Computed values

Q: What does DFT-LDA give for Ni2PAsSe6 in Cm (-2.4% biaxial strain in the (001) plane)?
A: The theoretical VBM–CBM gap is 0.0 eV.

Task: estimate the HSE06 hybrid DFT result for cubic perovskite caesium lead bromide.
Answer: theoretical VBM–CBM gap 2.4 eV

Task: estimate the DFT (PBE) result for Zr3Si3N8 in R-3m (same cell size and shape as Ge3Si3N8).
Answer: theoretical VBM–CBM gap 0.7 eV

Task: estimate the GW (G0W0 from PBE) result for Zr2Co2PSb in R3m (at 3 GPa).
Answer: theoretical VBM–CBM gap 1.3 eV